DFT results

compound  space group  system  theory  remark  result  lab value
SiOC(CH3)(CHC(CH3)(O))* → acac* + Si* on the Cu(111) surface  -  acac: acetylacetonate  optB88-vdW//rev-vdW-DF2  the same calculation in rev-vdW-DF2 missed its lab check  activation energy from the adsorbed reactant 0.74 eV  -
CH2NH* → CH2* + NH* on the Si-terminated C49-TiSi2(021) surface (a < c < b)  -  -  harmonic transition-state theory on rev-vdW-DF2  this method missed its lab check on barriers; the surface itself rearranges  log10(k1/s⁻¹), forward step, T = 200 °C 5.9; log10(k1/s⁻¹), forward step, T = 300 °C 7.3; log10(k1/s⁻¹), forward step, T = 400 °C 8.2  -
Magnéli phase tetratitanium heptoxide  -  -  RPBE//rev-vdW-DF2  not checked against measurements; open d shells are described poorly without a U  formation enthalpy -2.78 eV atom⁻¹  formation enthalpy -3404.5 kJ/mol (single crystal, 298.15 K, 3rd law equilibria)
the reaction CCHCHCHCO* + O* → CCHCCHCO* + OH* on Co(0001)  -  -  rev-vdW-DF2  -  C-H bond length in the transition state (breaking bond) 1.45 angstrom; forming H-O bond distance at the TS 1.28 angstrom; magnitude of the TS imaginary frequency with the slab atoms held fixed 1521 cm^-1; Q_ads^TS (Bader, net) -2.09 e; ZPVE correction to the forward barrier height -0.19 eV  -
CaCo2Si2  I4/mmm  averaged over orientations, single crystal with fully diffuse surfaces  PBEsol + a Boltzmann size-effect model  not checked against measurements; its bulk resistivity comes from a calculation that missed its lab check  thin-film resistivity at 295 K and 5 nm thickness 26.5 μΩ-cm; thin-film resistivity at 295 K and 10 nm thickness 19.6 μΩ-cm; thin-film resistivity at 295 K and 20 nm thickness 15.8 μΩ-cm; thin-film resistivity at 295 K and 50 nm thickness 13.4 μΩ-cm  -
vacancy-compensated Mg-doped Pca2₁ HfO2, Mg on 3.12% of cation sites and vacancies on 1.56% of O sites  -  lattice-matched to the polar phase's (111) plane under -1% biaxial strain, own minimum-energy orientation, cation disorder from a single Hf31MgO63 SQS  r2SCAN meta-GGA  not checked against measurements  ΔE relative to the polar Pca2_1 film 0.0 meV per formula unit  -
α-cristobalite SiO2(101) with 4.9 Q3 silanols (single Si-OH) per nm²  -  reaction O-VOCl2* + H2O → O-VOCl(OH)* + HCl (co-reactant's ligand exchange; following O-H* + VOCl3 → O-VOCl2* + HCl; the grafted V is bonded to one O of the surface), 1.63 nm² surface cell  rev-vdW-DF2//r²SCAN+rVV10  r2SCAN+rVV10 missed its lab check on barriers  forward reaction barrier from the adsorbed state 0.74 eV; transition-state energy relative to the separated reactants 0.07 eV; reverse activation energy from the adsorbed products 0.33 eV; overall energy barrier including desorption (largest rise from any state to a later one) 0.86 eV  -
corundum-type gallium(III) oxide  -  interstitial Cl atom  r²SCAN with HSE06 band edges  a lower state may be missing; a further charge may be stable  highest stable charge q 5 e  -
reaction MoO2Cl2* + Si* → MoO2Cl* + SiCl* on Si-terminated tetragonal MoSi2(112) precovered with 16.9 Si per nm²  -  surface cell area 1.24 nm²  harmonic transition-state theory on r²SCAN+rVV10//rev-vdW-DF2  the same calculation in rev-vdW-DF2 missed its lab check on clean surfaces' barriers; the surface itself rearranges; the layer rearranges into a lower form than its reference; the layer has a lower arrangement that the search missed; the barrier may be too low, as DFT didn't follow the whole path; DFT didn't follow the whole path; may be too fast, as any rise to the separated fragments isn't counted  log10(kf/s⁻¹) at 200 °C, per site at unit coverages 11.4; log10(kf/s⁻¹) at 300 °C, per site at unit coverages 11.5; log10(kf/s⁻¹) at 400 °C, per site at unit coverages 11.5  -
elementary step C2H5* + O* → CH3CH* + OH* on Mo(321)  -  -  harmonic transition-state theory on optB88-vdW//rev-vdW-DF2  the same calculation in rev-vdW-DF2 missed its lab check on barriers  log10(kf/s⁻¹) at 200 °C, per site at unit coverages -0.9; log10(kf/s⁻¹) at 300 °C, per site at unit coverages 1.4; log10(kf/s⁻¹) at 400 °C, per site at unit coverages 3.0; log10 of the site-normalized backward rate constant in s⁻¹ at unit coverages, 300 °C 7.9  -
gaseous Ir(NH2)3⁻  -  doublet, anion of: triamidoiridium  ωB97X-D3(BJ)  -  zero point energy (ZPE) 2.042 eV  -
silicon (Si)  -  C-H pair (C_i–H_i), ground-state configuration in each charge state  HSE06 hybrid DFT  a charge isn't stable at this strain  defect level (0/-1) above Ev with +2% biaxial strain in the (001) plane, in the energetically preferred orientation 0.914 eV  -
elementary step CHCCHCHCHCHO* + O* → CHCCHCCHCHO* + OH* on Ru(0001)  -  -  harmonic transition-state theory on optB88-vdW//rev-vdW-DF2  the same calculation in rev-vdW-DF2 missed its lab check on barriers  log10(kf/s⁻¹) at 200 °C, per site at unit coverages -2.1; log10(kf/s⁻¹) at 300 °C, per site at unit coverages 0.6; log10(kf/s⁻¹) at 400 °C, per site at unit coverages 2.5; log10 of the site-normalized backward rate constant in s⁻¹ at unit coverages, 300 °C 3.8  -
gaseous Sn(OMe)4  -  name: tetramethoxotin  ωB97X-D3(BJ)  -  zero point energy (ZPE) 4.554 eV  -
bare TiN(100) surface relative to an amorphous Si3N4 surface with NH2 and NH densities of 4.3 and 4.3 nm⁻²  -  initial uptake of bis(cyclopentadienyl)ruthenium after the inhibitor acetylacetone (enol) (100 Pa; a full layer wherever it stays), gas-phase precursor at a pressure of 10 Pa  transition-state theory on optB88-vdW//r²SCAN+rVV10 (no better than guessing on published processes)  r2SCAN+rVV10 missed its lab check on sticking probabilities; first steps on ideal surfaces, not a film's selectivity; one patch of a glass that a learned potential made; the slab has a lower form; this approach missed its lab check on selectivity; uptake on TiN(100) may be too low  base-10 logarithm of the TiN(100)-to-Si3N4 uptake rate ratio at 150 °C 6.7; base-10 logarithm of the TiN(100)-to-Si3N4 uptake rate ratio at 250 °C 5.6; base-10 logarithm of the TiN(100)-to-Si3N4 uptake rate ratio at 350 °C 4.9  -
slab model of the tetragonal Hf0.5Zr0.5O2 (110) surface (P42/nmc, free-standing, 4 cation layers)  -  uncapped and unpassivated, fixed symmetry, Hf and Zr on alternating atomic planes, hkl referred to a 3.6 × 3.6 × 5.2 Å cell  one-shot HSE06 on r²SCAN+rVV10 orbitals and geometries  not checked against measurements; keeps its phase only while its symmetry is held  surface energy per unit area (mean of both faces) 2.03 J/m²; energy difference E − Em (m: bulk monoclinic P21/c phase) 955.6 meV per cation  -